Simulation summary

According to LDA, Pb3 Se2 Te1 (C2/m, no. 12) (+2% biaxial strain in the (001) plane, other dimensions held) has a mean distance to the nearest neighbour of 3.072 Å, a shortest distance from Te to its first shell of neighbours of 3.186 Å and a longest distance from Te to its first shell of neighbours of 3.202 Å.
According to PBE, ScTaN2 (P63/mmc) (+2.25% shear strain between [11-20] and [0001]) has a mean distance to the nearest neighbour of 2.191 Å, a shortest distance from Sc to its first shell of neighbours of 2.187 Å and a longest distance from Sc to its first shell of neighbours of 2.233 Å.
At the PBE level, an ultrathin sheet of S1 Sn1 Te1 shows a mean distance to the nearest neighbour of 2.743 Å, a height between the outermost atoms of 3.771 Å, a lattice constant a of 3.858 Å, a lattice constant b of 6.820 Å and a mean distance from the Sn site to its first shell of neighbours of 2.648 Å.
According to PBEsol, Hf1 O8 Sn3 (I-42m, no. 121) (on the lattice of HfZr3O8) has a mean distance to the nearest neighbour of 2.027 Å and a mean distance from the Sn site to its 4 nearest neighbours of 2.029 Å.